Calculated properties

[harmonic transition-state theory on r2SCAN+rVV10//rev-vdW-DF2] SiH(ads) → H(ads) + Si(ads) over Rh(111) at 7.0 nm⁻² SiCl precoverage, A = 1.01 nm² (remark: the same calculation in rev-vdW-DF2 missed its lab check on clean surfaces' barriers; the barrier may be too high, as the path starts above the reactants' lowest state; the layer rearranges into a higher form than its reference, and a lower one may exist; the slab's lower magnetic state isn't used): log10 of the forward rate constant in s⁻¹ (200 °C) = 2.9, log10 of the forward rate constant in s⁻¹ (300 °C) = 4.7, log10 of the forward rate constant in s⁻¹ (400 °C) = 6.0, log10 of the backward rate constant in s⁻¹ (300 °C, per site at unit coverages) = 4.4
[harmonic transition-state theory on rev-vdW-DF2] CH2C(C)O* + O* → CHC(C)O* + OH* on Mo(111) (remark: this method missed its lab check on barriers; the barrier may be too low, as DFT didn't follow the whole path): log10 of the forward rate constant in s⁻¹ (200 °C, per site at unit coverages) = 0.4, log10 of the forward rate constant in s⁻¹ (300 °C, per site at unit coverages) = 2.5, log10 of the forward rate constant in s⁻¹ (400 °C, per site at unit coverages) = 4.0, log10 of the backward rate constant in s⁻¹ (300 °C, per site at unit coverages) = 6.3
[harmonic transition-state theory on rev-vdW-DF2] surface dissociation step CCHCHC(ad) → 2 CHC(ad) on ruthenium(10-11) (remark: this method missed its lab check on barriers): log10 of the forward rate constant in s⁻¹ (200 °C) = -1.1, log10 of the forward rate constant in s⁻¹ (300 °C) = 1.5, log10 of the forward rate constant in s⁻¹ (400 °C) = 3.4, log10 of the backward rate constant in s⁻¹ (300 °C, per site at unit coverages) = 1.6
[harmonic transition-state theory on optB88-vdW//rev-vdW-DF2] Al(N(CH3)2)3Br* → Al(N(CH3)2)2Br* + N(CH3)2* on the Al-terminated Al3Ti(110) surface (remark: the same calculation in rev-vdW-DF2 missed its lab check on barriers): log10 of the forward rate constant in s⁻¹ (200 °C) = 8.2, log10 of the forward rate constant in s⁻¹ (300 °C) = 9.1, log10 of the forward rate constant in s⁻¹ (400 °C) = 9.7, log10 of the backward rate constant in s⁻¹ (300 °C, per site at unit coverages) = 0.7
[harmonic transition-state theory on r2SCAN+rVV10//rev-vdW-DF2] CH3CH2CH2CH3* dissociation to CH3CH2CH2CH2* + H* over the hexagonal MoSi2(10-11) surface with Si termination (remark: the same calculation in rev-vdW-DF2 missed its lab check on barriers): log10 of the forward rate constant in s⁻¹ (200 °C) = -2.8, log10 of the forward rate constant in s⁻¹ (300 °C) = -0.3, log10 of the forward rate constant in s⁻¹ (400 °C) = 1.5, log10 of the backward rate constant in s⁻¹ (300 °C, per site at unit coverages) = -3.7, log10 of the reaction probability per collision from the gas (300 °C) = -12.3
[harmonic transition-state theory on RPBE//rev-vdW-DF2] the reaction RuH2* + H* → RuH* + H2* on Ru/Si-terminated CsCl-type RuSi(110) (remark: the path may rise further; only an estimate, as no saddle converged): log10 of the forward rate constant in s⁻¹ (200 °C, per site at unit coverages) = 6.4, log10 of the forward rate constant in s⁻¹ (300 °C, per site at unit coverages) = 7.4, log10 of the forward rate constant in s⁻¹ (400 °C, per site at unit coverages) = 8.2, log10 of the backward rate constant in s⁻¹ (300 °C, per site at unit coverages) = 11.4
[harmonic transition-state theory on RPBE//rev-vdW-DF2] reaction Ir(CH3NC(CH2)NCH3)(CO)2* → Ir(CO)2* + CH3NC(CH2)NCH3* on Si-terminated IrSi(011) (axes b < a < c): log10 of the forward rate constant in s⁻¹ (200 °C) = 9.8, log10 of the forward rate constant in s⁻¹ (300 °C) = 10.4, log10 of the forward rate constant in s⁻¹ (400 °C) = 10.8, log10 of the backward rate constant in s⁻¹ (300 °C, per site at unit coverages) = 5.0
[harmonic transition-state theory on optB88-vdW//rev-vdW-DF2] the reaction SiCl2I* → SiClI* + Cl* on Si-terminated CoSi2(111) (remark: the same calculation in rev-vdW-DF2 missed its lab check on barriers): log10 of the forward rate constant in s⁻¹ (200 °C) = 9.0, log10 of the forward rate constant in s⁻¹ (300 °C) = 9.7, log10 of the forward rate constant in s⁻¹ (400 °C) = 10.1, log10 of the backward rate constant in s⁻¹ (300 °C, per site at unit coverages) = 10.5